r2SCAN+rVV10 run on otherwise H-passivated Ge(110) surface, reaction Al(CH3)3(g) → Al(CH3)2* + CH3* (dissociative adsorption) at two bonded surface atoms (bare Ge and bare Ge), surface supercell of 1.36 nm² (remark: the saddle may be that of another motion) finished: Al-Ge distance at the transition state (a bond that the reaction forms) = 2.74 Å, C-Ge distance at the transition state (a bond that the reaction forms) = 2.94 Å, Al-C distance at the transition state (a bond that the reaction breaks) = 2.01 Å, lower bound on the transition state's imaginary frequency = 49 cm-1